Computed values

r²SCAN predicts that ZrC (space group Fm-3m) (under (001)[110] shear, all other stress components relaxed) has a minimum phonon frequency over q-points commensurate with a small supercell at a shear strain of 24.5% (excluding acoustic modes at Γ, imaginary given as negative) of 1.82 THz.
r²SCAN predicts that TiSi2 (space group Fddd) (C54 structure, axes b < a < c, uniaxial compression along [100], other stresses relaxed) has a lowest phonon frequency at 10% compressive strain (small-supercell wavevectors, translational modes excluded, negative if imaginary) of 2.74 THz.
r²SCAN gives CaO (space group Fm-3m) (under (111)[11-2] shear, all other stress components relaxed) a minimum phonon frequency over q-points commensurate with a small supercell at a shear strain of 14% (excluding acoustic modes at Γ, imaginary given as negative) of 4.12 THz and a minimum phonon frequency over q-points commensurate with a small supercell at a shear strain of 17.5% (excluding acoustic modes at Γ, imaginary given as negative) of 2.63 THz.
r²SCAN gives Ru (space group Fm-3m) (pulled along [100] under a steady isostatic pressure of 4 GPa, otherwise free to deform, stress and strain zeroed after pressurization) (remark: past the first instability in r2SCAN) a lowest phonon frequency at 7.5% tensile strain (small-supercell wavevectors, translational modes excluded, negative if imaginary) of -0.85 THz, a lowest phonon frequency at 12.5% tensile strain (small-supercell wavevectors, translational modes excluded, negative if imaginary) of -3.07 THz and a lowest phonon frequency at 20% tensile strain (small-supercell wavevectors, translational modes excluded, negative if imaginary) of -4.27 THz.
r²SCAN predicts that RuO2 (space group P42/mnm) (rutile-type, [001] uniaxial tension, all other stress components relaxed) has a lowest phonon frequency at 10% tensile strain (small-supercell wavevectors, translational modes excluded, negative if imaginary) of 1.31 THz and a lowest phonon frequency at 12.5% tensile strain (small-supercell wavevectors, translational modes excluded, negative if imaginary) of 1.15 THz.
r²SCAN gives TiO2 (space group I41/amd) (anatase, uniaxial-stress tensile loading along [001]) a lowest phonon frequency at 12.5% tensile strain (small-supercell wavevectors, translational modes excluded, negative if imaginary) of 1.28 THz and a lowest phonon frequency at 15% tensile strain (small-supercell wavevectors, translational modes excluded, negative if imaginary) of 1.00 THz.
r²SCAN predicts that BeSe (space group F-43m) (tensile loading in the [100] direction, uniaxial stress state) has a lowest phonon frequency at 27.5% tensile strain (small-supercell wavevectors, translational modes excluded, negative if imaginary) of 1.35 THz.
r²SCAN gives BAs (space group F-43m) (under a constant hydrostatic pressure of 8 GPa, in shear on (111) along [11-2], other stresses relaxed, stress and strain counted from the hydrostatic state) a minimum phonon frequency over q-points commensurate with a small supercell at a shear strain of 35% (excluding acoustic modes at Γ, imaginary given as negative) of 3.96 THz.